## Ga2O3 in the amorphous phase, O atom (bonded to 3 Ga; 2.61 Å from the defect) at an O vacancy holding one H (charge -1; as H on metal; the missing O was bonded to 3 Ga; nearest metals Ga at 1.7 Å, Ga at 1.7 Å, Ga at 2.0 Å, Ga at 3.3 Å and Ga at 3.3 Å)
r²SCAN results
remark: not checked against measurements; a learned potential made the glass; metals trap two of the electrons; without the cell's charged background, about 0.2 eV higher per unit of positive charge; with the core hole its sign may differ
initial-state contribution to the O 1s binding energy shift from the average over O atoms in the defect-free film: 0.03 eV
O 1s binding energy shift without final-state effects, relative to the same atom in the absence of the defect: -0.17 eV

## aminated m-HfO2(001) (3.8 μ-NH2 nm⁻², 3.8 μ-OH nm⁻²), O atom (in HO2; bonded to H and O; donating an H bond to O) of reacted O3 (split into HO2 (with H from the slab, on Hf) and H2NO (with NH2 from the slab, with no bond to the surface)), θ = 0.95 nm⁻²
r2SCAN ΔSCF on r2SCAN+rVV10 geometries results
remark: not checked against measurements; the surface is metastable, as it has a lower form; other products may be lower
initial-state part of the O 1s shift (relative to O bonded to 2 O in gaseous O3): -7.26 eV

## gas-phase reaction of Rh(hfac)(CO)2 with N2H4 giving Rh(NH2NH)(CO)2 and hexafluoroacetylacetone (enol form), Hhfac: hexafluoroacetylacetone (enol), hfac: hexafluoroacetylacetonate
r2SCAN-D4//ωB97X-D3(BJ) results
remark: the same calculation in ωB97M-V missed its lab check on transition metals' reaction enthalpies
ΔH_rxn at 298 K: 66.3 kJ mol⁻¹

## SiH3(NMe2) adsorbed on bare InAs(110), molecular adsorbate, areal density 0.64 nm⁻²
HSE06-D3//r2SCAN+rVV10 results
remark: the same calculation in r2SCAN+rVV10 missed its lab check
adsorption energy E_ads (negative = exothermic): -1.16 eV

## amorphous In-Zn oxide (In:Zn = 1:1), O atom (neighbours Zn at 1.96 Å (which has 4 O), In at 2.11 Å (5 O), In at 2.17 Å (4 O), In at 2.37 Å (6 O); 2.52 Å from the defect) at an O vacancy (charge +2; the missing O was bonded to 4 In; nearest metals In at 2.2 Å, In at 2.3 Å, In at 2.4 Å, In at 2.8 Å and Zn at 3.2 Å)
r2SCAN with half a core hole results
remark: such values missed their lab check; a learned potential made the glass
chemical shift of the O K absorption edge onset vs. the same atom with the defect absent: 0.48 eV
shift of the intensity-weighted mean energy of the O K-edge absorption vs. the same atom with the defect absent: -0.34 eV

## SiTa2 (I4/mcm), free-standing (110) nanofilm (thickness 1.16 nm), 11 atomic planes, Ta termination top and bottom, bulk-truncated d12(Ta–Si) = 0.75 Å, 300 K, I ∥ [001]
RPBE on rescaled r2SCAN geometries results
remark: not checked against measurements
conductance per unit width in the ballistic limit: 10.1 G₀/nm
Sharvin conductance per unit area: 0.666 ×10¹⁵ S/m²
conductance per unit cross section relative to bulk in the ballistic limit: 1.34
ratio of electrical conductivity to that of the bulk for a common constant relaxation time: 1.17

## reactant complex of the gas-phase protolysis Co(Me-amd)2 + HCOOH → Co(Me-amd)(HCOO) + HMe-amd, quartet; HMe-amd: N,N'-dimethylacetamidine, Me-amd: N,N'-dimethylacetamidinate
PBE0-D3(BJ)//ωB97X-D3(BJ) results
remark: not checked against measurements
ΔH(298 K) relative to separated reactants: -47.2 kJ mol⁻¹

## polar Pca2₁ Hf0.5Zr0.5O2 containing Pr on 18.8% of cation sites together with compensating O-site vacancies on 4.69% of O sites, stress-free, Hf13Zr13Pr6O61 SQS supercell, one configuration
r2SCAN+rVV10 results
remark: the polar phase is strongly distorted
mean net Bader charge of Pr: 2.22 e
mean net Bader charge of Hf: 2.72 e
mean net Bader charge of Zr: 2.68 e
mean net Bader charge of O: -1.37 e

## aqueous cleavage of the Si-N bond of Si(NHSiH3)F2-NHSiH3 (a cluster model of silicon nitride) by the HO2⁻ anion with its O-O bond intact, explicit solvation by 3 further H2O, 1 mol dm⁻³ etchant, by an associative mechanism
ωB97M-V/C-PCM//B3LYP-D4 results
remark: this method missed its lab check
Gibbs free energy of association of the separated reactants into the reactant complex at 25 °C: 16.2 kJ mol⁻¹
activation free energy from the separated reactants to the first transition state (Si–O bond formation) at 25 °C: 25.3 kJ mol⁻¹
Gibbs free energy of the first intermediate (adduct) relative to the separated reactants at 25 °C: -37.2 kJ mol⁻¹
second-intermediate free energy referenced to the free reactants (adduct, 25 °C): 4.0 kJ mol⁻¹
Gibbs free energy of TS3 (Si-N bond cleavage) relative to the separated reactants at 25 °C: 14.0 kJ mol⁻¹
ΔG of the product complex vs. separated reactants (25 °C): -62.6 kJ mol⁻¹

## Ge-I, (Sb_Ge + Ga_Ge) complex, 0 charge state, lattice parameters fixed at experimental values
r²SCAN results
remark: such values missed their lab check; one k-point can split like atoms by about 0.3 eV
Ge 2p binding-energy shift from the defect-free crystal in the initial-state approximation (average of 3 atoms 3.0 Å from the defect center): -0.34 eV
Ge 2p binding-energy shift from the defect-free crystal in the initial-state approximation (average of 3 atoms 3.3 Å from the defect center): 0.19 eV
Ge 2p binding-energy shift from the defect-free crystal in the initial-state approximation (average of 5 atoms 4.2 Å from the defect center): -0.04 eV
Ge 2p binding-energy shift from the defect-free crystal in the initial-state approximation (average of 3 atoms 5.0 Å from the defect center): -0.09 eV

## amorphous ternary oxide containing indium and zinc in a mole ratio of 1 to 5, O atom (bonded to 4 Zn; 3.23 Å from the defect) at an O vacancy holding one H (charge -1; as H on metal; the missing O was bonded to 1 In and 3 Zn; nearest metals Zn at 1.9 Å, Zn at 2.0 Å, Zn at 2.1 Å, In at 2.6 Å and Zn at 3.1 Å)
HSE06 on r2SCAN geometries results
remark: such values missed their lab check; a learned potential made the glass; metals trap two of the electrons, and in HSE06 such forms are almost never as stable as charge +1
¹⁷O QCC (C_Q): 3.11 MHz

## ClF3 adsorbed on H-terminated Si(110), with one H on each top Si atom, molecular adsorbate, areal density 0.80 nm⁻²
rev-vdW-DF2//r2SCAN+rVV10 results
remark: not checked against measurements; at best metastable, as a reacted form is lower in r2SCAN+rVV10
adsorption energy E_ads (negative = exothermic): -0.41 eV